First-principles data

When an O atom (bonded to 2 In and 1 Ga; 2.61 Å from the defect) at an O vacancy holding one H (charge -1; as H on metal; the missing O was bonded to 2 In and 2 Ga; nearest metals In at 1.6 Å, In at 2.1 Å, Ga at 2.2 Å, Ga at 2.3 Å and Zn at 3.4 Å) in a-InGaZnO (In:Ga:Zn = 2:3:1) is calculated with LAK on r2SCAN geometries (remark: such values missed their lab check; a learned potential made the glass; metals trap two of the electrons, and in HSE06 such forms are almost never as stable as charge +1), the ¹⁷O quadrupole coupling constant (C_Q) is 4.01 MHz.
When the etch step (*O)3Si(OCH3) + H2O(g) → (*O)2Si(OCH3)(OH) + *OH (H2O breaking the Si-O back bond) on α-cristobalite SiO2(101) at 4.9 OCH3/nm² (in-plane cell area of 1.63 nm²) is calculated with RPBE//r2SCAN+rVV10 (remark: r2SCAN+rVV10 missed its lab check on barriers), the ΔE‡ relative to the adsorbed reactants is 1.72 eV, the ΔE‡ measured from the separated reactants is 1.75 eV and the reverse barrier height is 1.09 eV.
When B at a vacancy trap on the Sc sublattice of cubic ScAl (Pm-3m) (4 Al and 3 Sc around B, counting Sc vacancy formation relative to pure Sc, B chemical potential set by its α-rhombohedral phase) is calculated with RPBE on rescaled r2SCAN geometries (remark: not checked against measurements; a site further from the vacancy may bind it more), the solution energy without ZPE correction is 2.39 eV.
When S at a vacancy trap on the Al sublattice of tetragonal NbAl3 (I4/mmm) (lowest-energy Al site, S coordinated by 4 Nb and 8 Al) is calculated with RPBE on rescaled r2SCAN geometries (remark: not checked against measurements), the ZPE-uncorrected E_bind(S_i–vacancy) with attraction taken as positive is 3.84 eV and the zero-point-corrected vacancy binding energy E_bind of interstitial S (ZPE from r2SCAN, positive when binding is favorable) is 3.88 eV.
When the Mg-H pair (Mg_Al–H_i) in alpha-Al2O3 (spin magnetic moments of 0 and 1 μB in charge states 0 and -1, respectively, metastable in charge state 0) is calculated with r²SCAN (remark: one charge is never the lowest (negative U); such values missed their lab check), the energy released on relaxing charge state 0 from the equilibrium geometry of charge state -1 to its own is 3.83 eV.
When an ordered monolayer of the amine C8H19N (R-NH2 → RNH2*, R = octyl) on unmodified TiC (100) surface (coverage 4.29 molecules nm⁻², 2 per surface cell) is calculated with r2SCAN+rVV10 on rev-vdW-DF2 geometries (remark: not checked against measurements), the energy of reaction per attached molecule starting from the unfunctionalised substrate and the gas (negative if downhill) is -1.49 eV and the surface work function prior to functionalisation is 4.55 eV.
When the Ge dangling bond backed by Si_2Ge, with added F, in the interface region of SiO2 on a strain-relaxed Si0.5Ge0.5(001) substrate (0.9 Å from interface 1 on the Si0.5Ge0.5 side) is calculated with r²SCAN (remark: one site in one model; the site was built around H, so may be tight; a lower structure may be missing; the passivant doesn't stay bonded at the defect; the defect moves or rebonds away from this site; not checked against measurements), the energy released on binding a free F atom, with the defect in charge state -1 both before and after is 3.90 eV.
We ran r2SCAN with half a core hole on an O atom (neighbours Ga at 1.86 Å (which has 4 O), Ga at 1.94 Å (5 O), Zn at 2.05 Å (5 O), In at 2.36 Å (6 O); 2.26 Å from the defect) at an O vacancy (charge +2; the missing O was bonded to 1 In, 2 Ga and 1 Zn; nearest metals In at 2.3 Å, Ga at 2.3 Å, Ga at 2.4 Å, Zn at 2.9 Å and Ga at 3.0 Å) in a-InGaZnO (In:Ga:Zn = 3:2:1) (spectral broadening 1 eV, measured ZnO peak used as the energy calibration standard) (remark: not checked against measurements; a learned potential made the glass) and found that its cross section at the 1st of 3 maxima in the O K-edge NEXAFS spectrum is 1.22 Mb, its oxygen K-edge photoabsorption cross section at peak 2 of 3 is 0.91 Mb and its absolute height of the 3rd of 3 oxygen K-edge absorption peaks is 1.00 Mb.
We ran LAK on r2SCAN geometries on a Ga atom (bonded to 4 O at 1.85 to 1.91 Å) in gallium zinc oxide (amorphous, 5 Ga per 1 Zn) (quenched, defect-free, sample ID 6) (remark: such values missed their lab check; a learned potential made the glass) and found that its ⁷¹Ga quadrupole coupling constant (C_Q) is -18.0 MHz.
When the band of the S-H stretch of hydrogen-bonded SH2 bonded to Zn (one mode per cell) at the reacting site after the step S-H* + HfCl4 → S-HfCl3* + HCl on one-third dissociated H2S monolayer on zinc-blende ZnS(110) (one molecule per surface Zn, fragments SH and H) (simulation cell of 1.2 nm²) is calculated with r2SCAN+rVV10 (remark: the product may have lower forms), the average length of the stretching bonds is 1.379 Å, the Cartesian interatomic force constant along the bond is 18.1 eV/Å² and the H-bond contact distance between H and S is 2.22 Å.
We ran LAK on r2SCAN geometries on a Zn atom (bonded to 5 O; 3.43 Å from the defect) at an O vacancy holding one H (charge -1; as H on metal; the missing O was bonded to 3 In and 1 Zn; nearest metals In at 2.0 Å, In at 2.0 Å, Zn at 2.3 Å, In at 2.5 Å and In at 3.7 Å) in a-InGaZnO (In:Ga:Zn = 5:1:3) (remark: such values missed their lab check; a learned potential made the glass; it may ionize in a larger cell; metals trap two of the electrons, and in HSE06 such forms are almost never as stable as charge +1) and found that its ⁶⁷Zn NMR quadrupolar coupling parameter C_Q is 12.9 MHz.
We ran r2SCAN+rVV10 with HSE06 band edges on an Y-on-Cd substitution (YCd) in CdTe (remark: this method missed its lab check) and found that its highest stable charge q is 1 e and its lowest stable charge state is 0.00 e.
We ran r2SCAN on r2SCAN+rVV10 geometries on the reaction Mg-O + NH3 → Mg-NH2 + H-O of one molecule with one Mg-O bond in amorphous phase of CaMgSi2O6 (3-bond average, typical sites) (remark: the same calculation in r2SCAN+rVV10 missed its lab check on reaction energies; a learned potential made the glass; the search is unsure in glasses with a metal; many such bonds gave no path; at some sites the attacked bond doesn't fully break; at some sites the product is barely a minimum) and found that its product-state energy with the free molecule plus empty glass as the zero of energy (negative = more stable) is 1.86 eV.
When an O atom (bonded to 1 In, 1 Ga and 2 Zn; 3.07 Å from the defect) at an O vacancy holding one H (charge -1; as H on metal; the missing O was bonded to 1 Ga and 2 Zn; nearest metals Ga at 1.8 Å, Zn at 1.9 Å, Zn at 2.5 Å, Ga at 2.9 Å and Zn at 3.4 Å) in a-InGaZnO (In:Ga:Zn = 1:3:6) is calculated with r²SCAN (remark: not checked against measurements; a learned potential made the glass; it may ionize in a larger cell; metals trap two of the electrons, and in HSE06 such forms are almost never as stable as charge +1; without the cell's charged background, about 0.2 eV higher per unit of positive charge; with the core hole its sign may differ), the O 1s binding energy shift in the initial-state approximation, relative to the O mean in the pristine film is -0.01 eV and the O 1s binding energy shift in the initial-state approximation, relative to the same atom without the defect is -0.13 eV.
When the reaction Cu(CH3)* → Cu* + CH3* on Al/Cu-terminated θ-CuAl2(101) is calculated with harmonic transition-state theory on optB88-vdW//rev-vdW-DF2 (remark: the same calculation in rev-vdW-DF2 missed its lab check on barriers), the log10 kf(200 °C) in s⁻¹ is 12.8, the log10 kf(300 °C) in s⁻¹ is 12.8, the log10 kf(400 °C) in s⁻¹ is 12.8 and the base-10 logarithm of the per-site reverse rate constant in s⁻¹ at 300 °C and unit coverages is 9.8.
When Ga–O bond cleavage in GaF2(H2O)-OGa(OH)2(H2O) (a cluster model of Ga2O3) by HF together with H3O⁺ in aqueous solution (pathway with the new ligand coordinating to the metal first, 3 additional explicit waters, preformed etchant complex at 1 mol/L) is calculated with ωB97M-V/SMD//B3LYP-D4 (remark: this method missed its lab check; includes the metal's uptake of water; the metal may hold too few waters; forms with a further bridge, which can be much lower, were left out), the electronic energy of the post-reactive complex measured from the reactants at infinite separation is -151.4 kJ/mol.